BaRuY3 (#51), (001) surface plane, 19.9 Å film
functional: HSE
remark: doubtful: it includes the strain energy of another functional's geometry
specific surface energy: 0.6 J m⁻²

AlGa2P2Sb (#8), (010) surface plane, 6.0 Å film
functional: r²SCAN
calculated energy band gap: 0.5 eV

FePdRhZn (#216), neutral missing Rh atom, 32-atom cell, from the pure elements
functional: GGA-PBEsol
ΔEf: 1.5 eV

ordered Cd0.125Zn0.875Te (#156), Al-on-Zn substitution (site 5 of 7), 1 in 21
functional: HSE
calculated largest Eg near the Fermi energy: 1.618 eV
calculated HOMO-LUMO gap: 0.000 eV

Au2Mg4Ni (#166), neutral Au on the Ni site, 28-atom cell, from the pure elements
functional: PET-OMat-S (machine-learned potential)
ΔEf: -0.8 eV

Cu4LiZn4 (#139)
functional: SevenNet-0 (machine-learned potential)
G_VRH: 14.62 GPa
polycrystalline Young's modulus (Hill): 41.37 GPa
elastic stiffness c11: 106.8 GPa
elastic stiffness c12: 64.96 GPa
elastic stiffness c13: 71.59 GPa
elastic stiffness c33: 94.84 GPa

ordered Sr0.5Ca0.5ZnSi (#164), (11-20) surface plane, 10.5 Å film
functional: HISS
calculated min. direct gap: 0.516 eV

Cu2O8Ru3 (#12)
functional: r²SCAN
cell length a: 9.739 Å
lattice constant b: 5.563 Å
cell length c: 5.268 Å
density: 6.614 g/cm3
mean nearest-neighbour distance: 1.958 Å
lattice angle β of the conventional cell: 100.8 deg

InGa6P3As4 (R3m), Fe substituting for Ga (site 1 of 6), 1 in 18
functional: HSE
remark: doubtful
calculated largest Eg near the Fermi energy: 0.870 eV

BaGe2PbRh (#42)
functional: HSE
cell volume per atom: 24 Å3/atom

As2Nb5P4Ta (#1), W-on-Ta substitution, 1 in 4
functional: r²SCAN
ΔE_sub: 1.2 eV

tetradymite (Bi2STe2) (#166), Sb-on-Bi substitution, 1 in 14
functional: rev-vdW-DF2
remark: doubtful: it includes the strain energy of another functional's geometry
ΔE_sub: 0.3 eV